We ran r2SCAN meta-GGA on AgKSO4 (P31c) and found that its me* is 0.61 m0.